We ran optB88-vdW//rev-vdW-DF2 on the reaction Ir(EtCp)(chd)* → Ir(cyclo[C(CHCH3)CHCHCHCH])(chd)* + H* on Ir(211) precovered with 7.7 NH per nm² (1.82 nm² cell, chd: 1,3-cyclohexadiene) (remark: the same calculation in rev-vdW-DF2 missed its lab check on clean surfaces' barriers; an adsorbate's ring lies on the surface, and has nearly left its metal) and found that its activation barrier relative to the adsorbed reactant is 1.06 eV.